Relaxed structures from a DFT study of a neutral Pb atom on Ge's site in Cl-covered Ge(110)

They can include metastable forms and reference structures, such as a clean host or a free molecule. Learned potentials proposed many of the starting structures, and made any amorphous part.

A slab (Cl12Ge107H12Pb), relaxed in r2SCAN+rVV10 with the first 24 atoms held:
132
Lattice="12.0007 0 0 0 11.3144 0 0 0 32.5" pbc="T T F"
H 0 0.889 6
H 4 0.889 6
H 8.001 0.889 6
H 2 3.354 6
H 6 3.354 6
H 10.001 3.354 6
H 0 6.546 6
H 4 6.546 6
H 8.001 6.546 6
H 2 9.011 6
H 6 9.011 6
H 10.001 9.011 6
Ge 0 0 7.257
Ge 4 0 7.257
Ge 8.001 0 7.257
Ge 2 4.243 7.257
Ge 6 4.243 7.257
Ge 10.001 4.243 7.257
Ge 0 5.657 7.257
Ge 4 5.657 7.257
Ge 8.001 5.657 7.257
Ge 2 9.9 7.257
Ge 6 9.9 7.257
Ge 10.001 9.9 7.257
Ge 0 1.415 9.24
Ge 4 1.416 9.239
Ge 8.001 1.415 9.24
Ge 2 2.827 9.236
Ge 6.001 2.827 9.236
Ge 10.001 2.827 9.235
Ge 0 7.072 9.24
Ge 4 7.072 9.24
Ge 8 7.072 9.24
Ge 2 8.484 9.234
Ge 6 8.484 9.234
Ge 10 8.484 9.235
Ge 0 0.001 11.237
Ge 4 0.002 11.236
Ge 8 0.002 11.238
Ge 2 4.242 11.229
Ge 6.001 4.242 11.229
Ge 10.001 4.242 11.225
Ge 0 5.657 11.237
Ge 4 5.657 11.237
Ge 8.001 5.657 11.237
Ge 2 9.902 11.223
Ge 6 9.902 11.223
Ge 10 9.902 11.224
Ge 0 1.414 13.242
Ge 4 1.414 13.24
Ge 8 1.414 13.243
Ge 2 2.829 13.226
Ge 6 2.83 13.226
Ge 10 2.829 13.22
Ge 0 7.073 13.238
Ge 4 7.072 13.237
Ge 8 7.073 13.237
Ge 2 8.487 13.215
Ge 6 8.487 13.215
Ge 10 8.487 13.217
Ge 0 0 15.249
Ge 4 -0.001 15.244
Ge 8 0 15.249
Ge 2 4.246 15.221
Ge 6 4.246 15.221
Ge 10 4.251 15.208
Ge 0.001 5.661 15.244
Ge 4 5.66 15.245
Ge 8 5.661 15.243
Ge 1.999 9.899 15.207
Ge 6 9.899 15.207
Ge 10.001 9.901 15.21
Ge 2 2.828 17.212
Ge 6 2.828 17.212
Ge 10 2.834 17.192
Ge 1.997 8.482 17.194
Ge 6.002 8.482 17.194
Ge 10 8.484 17.197
Ge 4 1.416 17.252
Ge 8.005 1.421 17.257
Ge 11.995 1.421 17.257
Ge 4 7.07 17.258
Ge 8.002 7.067 17.259
Ge 11.998 7.067 17.259
Ge 1.998 4.239 19.204
Ge 6.003 4.239 19.204
Ge 10 4.227 19.189
Ge 1.987 9.928 19.152
Ge 6.013 9.929 19.152
Ge 10 9.905 19.175
Ge 4 0.003 19.264
Ge 8.009 0.011 19.276
Ge 11.991 0.011 19.275
Ge 4 5.644 19.276
Ge 8.004 5.642 19.271
Ge 11.997 5.641 19.271
Ge 10 2.783 21.149
Ge 10.001 8.442 21.11
Ge 1.98 8.483 21.088
Ge 6.02 8.484 21.088
Ge 2.001 2.814 21.175
Ge 5.999 2.814 21.176
Ge 4 7.152 21.223
Ge 0.008 1.406 21.32
Ge 4 1.429 21.282
Ge 7.992 1.406 21.321
Ge 0.003 7.066 21.28
Ge 7.998 7.066 21.28
Ge 10.001 9.861 23.045
Ge 10 4.225 23.073
Ge 2.012 9.877 23.051
Ge 5.989 9.877 23.051
Ge 1.918 4.189 23.165
Ge 6.081 4.19 23.166
Ge 4 11.226 23.223
Ge 8.03 5.566 23.25
Ge 11.97 5.566 23.25
Ge 8.005 11.185 23.284
Ge 11.996 11.185 23.283
Pb 3.999 5.761 23.593
Cl 2.137 8.495 24.706
Cl 5.864 8.495 24.706
Cl 10.002 8.55 24.742
Cl 1.76 2.836 24.822
Cl 6.241 2.837 24.822
Cl 10.002 2.897 24.764
Cl 4.001 0.456 25.304
Cl 0.001 6.081 25.344
Cl 8.001 6.08 25.344
Cl 8.063 0.27 25.401
Cl 11.939 0.275 25.4
Cl 4.003 6.03 26.027

A slab (Cl12Ge107H12Pb), relaxed in r2SCAN+rVV10 with the first 24 atoms held:
132
Lattice="12.0007 0 0 0 11.3144 0 0 0 32.5" pbc="T T F"
H 0 0.889 6
H 4 0.889 6
H 8.001 0.889 6
H 2 3.354 6
H 6 3.354 6
H 10.001 3.354 6
H 0 6.546 6
H 4 6.546 6
H 8.001 6.546 6
H 2 9.011 6
H 6 9.011 6
H 10.001 9.011 6
Ge 0 0 7.257
Ge 4 0 7.257
Ge 8.001 0 7.257
Ge 2 4.243 7.257
Ge 6 4.243 7.257
Ge 10.001 4.243 7.257
Ge 0 5.657 7.257
Ge 4 5.657 7.257
Ge 8.001 5.657 7.257
Ge 2 9.9 7.257
Ge 6 9.9 7.257
Ge 10.001 9.9 7.257
Ge 0 1.415 9.24
Ge 4 1.415 9.239
Ge 8.001 1.415 9.24
Ge 2 2.826 9.234
Ge 6.001 2.826 9.234
Ge 10.001 2.827 9.235
Ge 0 7.072 9.24
Ge 4 7.073 9.238
Ge 8 7.072 9.24
Ge 2 8.485 9.236
Ge 6.001 8.485 9.236
Ge 10.001 8.484 9.235
Ge -0.001 0.002 11.238
Ge 4 0.003 11.237
Ge 8.001 0.002 11.238
Ge 2 4.241 11.225
Ge 6 4.241 11.225
Ge 10.001 4.242 11.226
Ge 0.001 5.656 11.236
Ge 4 5.657 11.231
Ge 7.999 5.656 11.236
Ge 2 9.903 11.226
Ge 6 9.903 11.226
Ge 10 9.901 11.224
Ge 0 1.414 13.243
Ge 4 1.414 13.242
Ge 8 1.414 13.243
Ge 2 2.83 13.222
Ge 6 2.83 13.222
Ge 10 2.83 13.223
Ge 0.003 7.071 13.237
Ge 4 7.072 13.23
Ge 7.997 7.071 13.237
Ge 2 8.488 13.219
Ge 6 8.488 13.219
Ge 10 8.48 13.212
Ge 2 4.247 15.215
Ge 6 4.247 15.215
Ge 10 4.257 15.209
Ge 0.002 5.665 15.247
Ge 4 5.664 15.236
Ge 7.998 5.665 15.247
Ge 1.999 9.898 15.216
Ge 6.001 9.898 15.216
Ge 10 9.891 15.203
Ge 4 11.311 15.246
Ge 8.006 11.308 15.246
Ge 11.994 11.308 15.246
Ge 8.019 1.416 17.25
Ge 1.985 2.808 17.19
Ge 6.014 2.808 17.189
Ge 10 2.848 17.197
Ge 4 7.068 17.25
Ge 1.997 8.484 17.208
Ge 6.002 8.484 17.208
Ge 10 8.493 17.202
Ge 4 1.413 17.252
Ge 11.981 1.416 17.25
Ge 8.004 7.074 17.263
Ge 11.997 7.074 17.263
Ge 1.986 4.221 19.168
Ge 6.014 4.221 19.167
Ge 10 4.251 19.193
Ge 4 5.585 19.207
Ge 1.982 9.938 19.167
Ge 6.017 9.938 19.166
Ge 10 9.918 19.181
Ge 4 0.005 19.271
Ge 8.012 0.03 19.285
Ge 11.989 0.03 19.285
Ge 0.005 5.657 19.28
Ge 7.995 5.657 19.28
Ge 10 8.462 21.118
Ge 2.002 2.819 21.153
Ge 5.998 2.819 21.153
Ge 10 2.819 21.158
Ge 1.881 8.572 21.15
Ge 6.119 8.572 21.15
Ge 4 1.435 21.281
Ge 8.001 1.429 21.34
Ge 11.999 1.429 21.339
Ge 8.017 7.094 21.293
Ge 11.984 7.094 21.294
Pb 4 7.037 21.471
Ge 10.001 4.269 23.085
Ge 1.98 9.948 23.116
Ge 6.02 9.948 23.116
Ge 10 9.882 23.058
Ge 1.961 4.183 23.152
Ge 6.04 4.184 23.151
Ge 4 11.256 23.243
Ge 0.009 5.598 23.268
Ge 7.992 5.599 23.267
Ge 8.031 11.242 23.343
Ge 11.97 11.243 23.343
Ge 4 5.386 23.598
Cl 10.001 8.523 24.723
Cl 1.696 2.802 24.777
Cl 6.304 2.801 24.776
Cl 10 2.957 24.786
Cl 2.111 8.561 24.758
Cl 5.889 8.562 24.758
Cl 4 0.512 25.322
Cl 0.035 6.087 25.368
Cl 7.965 6.088 25.368
Cl 8.15 0.313 25.464
Cl 11.851 0.313 25.464
Cl 4 5.901 25.677

A slab (Cl12Ge107H12Pb), relaxed in r2SCAN+rVV10 with the first 24 atoms held:
132
Lattice="12.0007 0 0 0 11.3144 0 0 0 32.5" pbc="T T F"
H 0 0.889 6
H 4 0.889 6
H 8.001 0.889 6
H 2 3.354 6
H 6 3.354 6
H 10.001 3.354 6
H 0 6.546 6
H 4 6.546 6
H 8.001 6.546 6
H 2 9.011 6
H 6 9.011 6
H 10.001 9.011 6
Ge 0 0 7.257
Ge 4 0 7.257
Ge 8.001 0 7.257
Ge 2 4.243 7.257
Ge 6 4.243 7.257
Ge 10.001 4.243 7.257
Ge 0 5.657 7.257
Ge 4 5.657 7.257
Ge 8.001 5.657 7.257
Ge 2 9.9 7.257
Ge 6 9.9 7.257
Ge 10.001 9.9 7.257
Ge -0.001 1.414 9.24
Ge 4 1.413 9.241
Ge 8.001 1.414 9.24
Ge 2 2.825 9.235
Ge 6.001 2.825 9.235
Ge 10.001 2.828 9.236
Ge 0.001 7.074 9.24
Ge 4 7.075 9.234
Ge 7.999 7.074 9.24
Ge 2 8.486 9.235
Ge 6 8.486 9.235
Ge 10.001 8.485 9.236
Ge -0.001 0.002 11.239
Ge 4 0.001 11.241
Ge 8.001 0.002 11.239
Ge 2.001 4.241 11.225
Ge 6 4.241 11.225
Ge 10.001 4.251 11.222
Ge 0.004 5.657 11.235
Ge 4 5.657 11.222
Ge 7.997 5.657 11.234
Ge 1.999 9.9 11.228
Ge 6.001 9.901 11.228
Ge 10 9.899 11.228
Ge 4 1.417 13.244
Ge 8.008 1.424 13.237
Ge 11.993 1.424 13.237
Ge 1.999 2.832 13.225
Ge 6.001 2.832 13.225
Ge 10.001 2.843 13.217
Ge 0.003 7.065 13.24
Ge 4 7.067 13.22
Ge 7.998 7.065 13.24
Ge 2 8.485 13.223
Ge 6 8.485 13.223
Ge 10 8.472 13.215
Ge 4 0.002 15.249
Ge 1.997 4.244 15.223
Ge 6.003 4.243 15.223
Ge 10.001 4.238 15.225
Ge 4 5.66 15.223
Ge 1.983 9.923 15.202
Ge 6.017 9.923 15.202
Ge 10 9.876 15.208
Ge 8.024 11.313 15.232
Ge 11.977 11.313 15.232
Ge 8.003 5.656 15.252
Ge 11.998 5.657 15.253
Ge 1.976 2.789 17.189
Ge 6.024 2.789 17.189
Ge 10 2.822 17.219
Ge 4 7.164 17.15
Ge 1.978 8.518 17.189
Ge 6.022 8.518 17.189
Ge 10 8.479 17.217
Ge 4 1.408 17.267
Ge 8.017 1.382 17.258
Ge 11.983 1.382 17.258
Ge 0.002 7.066 17.267
Ge 7.998 7.066 17.266
Ge 1.865 4.136 19.196
Ge 6.135 4.136 19.196
Ge 10 4.245 19.204
Ge 2.005 9.9 19.202
Ge 5.995 9.9 19.202
Ge 10 9.896 19.206
Ge 8.022 5.651 19.289
Ge 11.978 5.651 19.289
Ge 4 11.311 19.286
Ge 8.001 11.305 19.303
Ge 11.999 11.305 19.303
Pb 4 5.67 19.353
Ge 1.973 2.773 21.182
Ge 6.027 2.773 21.182
Ge 10 2.802 21.165
Ge 1.98 8.509 21.199
Ge 6.02 8.51 21.198
Ge 10 8.457 21.163
Ge 4 1.426 21.299
Ge 8.02 1.393 21.349
Ge 11.981 1.393 21.349
Ge 0.007 7.081 21.309
Ge 7.993 7.081 21.309
Ge 4 7.203 21.535
Ge 2.004 4.249 23.092
Ge 5.997 4.249 23.092
Ge 10 4.25 23.091
Ge 1.983 9.943 23.131
Ge 6.017 9.943 23.13
Ge 10.001 9.864 23.125
Ge 0.003 5.576 23.267
Ge 7.997 5.577 23.267
Ge 8.032 11.23 23.337
Ge 11.969 11.23 23.337
Ge 4 11.256 23.276
Ge 4 5.588 23.384
Cl 1.953 2.941 24.795
Cl 6.048 2.942 24.796
Cl 10 2.987 24.824
Cl 2.062 8.607 24.812
Cl 5.938 8.606 24.811
Cl 10.001 8.577 24.839
Cl 8.06 0.425 25.428
Cl 11.941 0.425 25.428
Cl 4.001 0.457 25.369
Cl 0.029 6.08 25.36
Cl 7.971 6.081 25.36
Cl 4 5.996 25.496

A slab (Cl12Ge107H12Pb), relaxed in r2SCAN+rVV10 with the first 24 atoms held:
132
Lattice="12.0007 0 0 0 11.3144 0 0 0 32.5" pbc="T T F"
H 0 0.889 6
H 4 0.889 6
H 8.001 0.889 6
H 2 3.354 6
H 6 3.354 6
H 10.001 3.354 6
H 0 6.546 6
H 4 6.546 6
H 8.001 6.546 6
H 2 9.011 6
H 6 9.011 6
H 10.001 9.011 6
Ge 0 0 7.257
Ge 4 0 7.257
Ge 8.001 0 7.257
Ge 2 4.243 7.257
Ge 6 4.243 7.257
Ge 10.001 4.243 7.257
Ge 0 5.657 7.257
Ge 4 5.657 7.257
Ge 8.001 5.657 7.257
Ge 2 9.9 7.257
Ge 6 9.9 7.257
Ge 10.001 9.9 7.257
Ge -0.001 1.414 9.241
Ge 4 1.414 9.243
Ge 8.001 1.414 9.241
Ge 1.999 2.827 9.237
Ge 6.001 2.827 9.237
Ge 10.001 2.828 9.237
Ge 0.003 7.073 9.239
Ge 4 7.076 9.228
Ge 7.997 7.073 9.239
Ge 2 8.487 9.236
Ge 6 8.487 9.236
Ge 10.001 8.477 9.231
Ge 2 4.243 11.229
Ge 6.001 4.243 11.229
Ge 10.001 4.258 11.22
Ge 0.003 5.664 11.239
Ge 4 5.661 11.214
Ge 7.997 5.664 11.238
Ge 1.999 9.899 11.232
Ge 6.001 9.899 11.232
Ge 10 9.887 11.222
Ge 4 11.313 11.242
Ge 8.009 11.307 11.233
Ge 11.992 11.306 11.234
Ge 4 1.412 13.245
Ge 8.025 1.418 13.224
Ge 11.976 1.418 13.224
Ge 1.982 2.806 13.21
Ge 6.018 2.806 13.211
Ge 10 2.857 13.216
Ge 4 7.069 13.211
Ge 8.003 7.073 13.248
Ge 11.998 7.073 13.248
Ge 1.997 8.487 13.231
Ge 6.003 8.487 13.231
Ge 10 8.492 13.231
Ge 4 5.56 15.127
Ge 8.019 0.034 15.244
Ge 11.982 0.034 15.244
Ge 1.978 4.209 15.203
Ge 6.022 4.209 15.203
Ge 10 4.252 15.23
Ge 1.974 9.941 15.202
Ge 6.026 9.941 15.202
Ge 10 9.906 15.229
Ge 4 0.008 15.26
Ge 0.004 5.665 15.259
Ge 7.996 5.665 15.259
Ge 2.003 2.832 17.226
Ge 5.997 2.832 17.226
Ge 10 2.838 17.225
Ge 10 8.486 17.222
Ge 1.863 8.599 17.219
Ge 6.136 8.598 17.219
Ge 4 1.415 17.276
Ge 8.002 1.421 17.283
Ge 11.998 1.421 17.284
Pb 4 7.064 17.309
Ge 8.022 7.075 17.279
Ge 11.978 7.075 17.279
Ge 1.979 4.211 19.244
Ge 6.021 4.211 19.244
Ge 10 4.253 19.213
Ge 1.974 9.943 19.229
Ge 6.026 9.943 19.229
Ge 10 9.908 19.209
Ge 4 0.005 19.295
Ge 8.019 0.029 19.327
Ge 11.981 0.029 19.327
Ge 0.004 5.659 19.303
Ge 7.996 5.659 19.303
Ge 4 5.546 19.484
Ge 1.978 2.785 21.199
Ge 6.022 2.785 21.199
Ge 10 2.837 21.192
Ge 1.997 8.464 21.162
Ge 6.003 8.464 21.161
Ge 10 8.464 21.162
Ge 4 1.428 21.315
Ge 0 7.082 21.321
Ge 8.001 7.082 21.321
Ge 8.027 1.425 21.359
Ge 11.973 1.425 21.359
Ge 4 7.087 21.396
Ge 2.005 4.246 23.12
Ge 5.997 4.246 23.121
Ge 10.001 4.272 23.124
Ge 2.002 9.901 23.097
Ge 5.999 9.901 23.097
Ge 10.001 9.875 23.114
Ge 0.009 5.586 23.295
Ge 7.992 5.587 23.296
Ge 4 11.234 23.271
Ge 8.011 11.214 23.302
Ge 11.99 11.214 23.302
Ge 4 5.588 23.357
Cl 1.973 2.964 24.842
Cl 6.028 2.965 24.842
Cl 10 2.97 24.83
Cl 2.037 8.604 24.808
Cl 5.964 8.604 24.807
Cl 10.001 8.584 24.826
Cl 4.001 0.433 25.362
Cl 8.012 0.408 25.392
Cl 11.989 0.409 25.393
Cl 0.026 6.092 25.389
Cl 7.975 6.091 25.39
Cl 4 6.046 25.46

A slab (Cl12Ge107H12Pb), relaxed in r2SCAN+rVV10 with the first 24 atoms held:
132
Lattice="12.0007 0 0 0 11.3144 0 0 0 32.5" pbc="T T F"
H 0 0.889 6
H 4 0.889 6
H 8.001 0.889 6
H 2 3.354 6
H 6 3.354 6
H 10.001 3.354 6
H 0 6.546 6
H 4 6.546 6
H 8.001 6.546 6
H 2 9.011 6
H 6 9.011 6
H 10.001 9.011 6
Ge 0 0 7.257
Ge 4 0 7.257
Ge 8.001 0 7.257
Ge 2 4.243 7.257
Ge 6 4.243 7.257
Ge 10.001 4.243 7.257
Ge 0 5.657 7.257
Ge 4 5.657 7.257
Ge 8.001 5.657 7.257
Ge 2 9.9 7.257
Ge 6 9.9 7.257
Ge 10.001 9.9 7.257
Ge 4 1.414 9.244
Ge 8.02 1.419 9.231
Ge 11.981 1.42 9.231
Ge 1.984 2.808 9.225
Ge 6.017 2.808 9.225
Ge 10.001 2.847 9.238
Ge 4 7.075 9.222
Ge 8.003 7.073 9.244
Ge 11.998 7.073 9.244
Ge 1.996 8.488 9.244
Ge 6.005 8.488 9.244
Ge 10.001 8.491 9.243
Ge 4 5.562 11.123
Ge 8.019 0.031 11.237
Ge 11.982 0.031 11.237
Ge 1.979 4.211 11.215
Ge 6.021 4.211 11.215
Ge 10.001 4.254 11.242
Ge 0.005 5.666 11.249
Ge 7.996 5.666 11.249
Ge 1.974 9.939 11.217
Ge 6.026 9.939 11.217
Ge 10.001 9.903 11.242
Ge 4 0.007 11.25
Ge 2.002 2.833 13.243
Ge 5.998 2.833 13.243
Ge 10.001 2.843 13.244
Ge 10 8.488 13.244
Ge 1.863 8.602 13.243
Ge 6.138 8.602 13.243
Ge 4 1.416 13.26
Ge 8.004 1.422 13.265
Ge 11.997 1.422 13.265
Pb 4 7.071 13.286
Ge 8.022 7.076 13.262
Ge 11.979 7.076 13.262
Ge 10.001 4.252 15.244
Ge 10.001 9.906 15.243
Ge 4 0.008 15.272
Ge 8.02 0.034 15.298
Ge 11.981 0.034 15.298
Ge 1.977 4.207 15.273
Ge 6.023 4.207 15.274
Ge 0.004 5.665 15.278
Ge 7.996 5.665 15.277
Ge 1.973 9.941 15.266
Ge 6.027 9.941 15.266
Ge 4 5.55 15.442
Ge 1.997 8.485 17.234
Ge 6.003 8.485 17.234
Ge 10 8.489 17.236
Ge 4 1.41 17.293
Ge 8.026 1.416 17.323
Ge 11.975 1.416 17.323
Ge 1.981 2.803 17.261
Ge 6.019 2.802 17.261
Ge 10 2.854 17.253
Ge 8.002 7.072 17.293
Ge 11.999 7.072 17.293
Ge 4 7.07 17.351
Ge 2.001 4.248 19.228
Ge 6 4.248 19.228
Ge 10 4.263 19.234
Ge 1.999 9.901 19.221
Ge 6.001 9.901 19.221
Ge 10 9.888 19.233
Ge 0.004 5.661 19.314
Ge 7.996 5.661 19.314
Ge 4 11.308 19.307
Ge 8.008 11.3 19.324
Ge 11.992 11.3 19.324
Ge 4 5.658 19.36
Ge 1.999 2.809 21.184
Ge 6.001 2.809 21.184
Ge 10 2.808 21.18
Ge 2.001 8.467 21.183
Ge 5.999 8.467 21.183
Ge 10 8.454 21.189
Ge -0.001 1.425 21.331
Ge 4 1.427 21.319
Ge 8.001 1.425 21.331
Ge 0.005 7.082 21.331
Ge 7.995 7.082 21.331
Ge 4 7.086 21.366
Ge 2.003 4.245 23.121
Ge 5.997 4.245 23.121
Ge 10 4.246 23.113
Ge 2 9.91 23.111
Ge 6 9.91 23.111
Ge 10 9.902 23.115
Ge 0.002 5.575 23.288
Ge 4 5.581 23.32
Ge 7.998 5.576 23.288
Ge 4 11.24 23.282
Ge 8.002 11.237 23.294
Ge 11.998 11.237 23.294
Cl 1.989 2.975 24.849
Cl 6.012 2.975 24.849
Cl 10 2.979 24.844
Cl 2.015 8.631 24.834
Cl 5.986 8.631 24.834
Cl 10.001 8.64 24.849
Cl 4 0.443 25.371
Cl 8.005 0.434 25.384
Cl 11.996 0.434 25.384
Cl 0 6.097 25.376
Cl 4 6.077 25.414
Cl 8 6.098 25.376
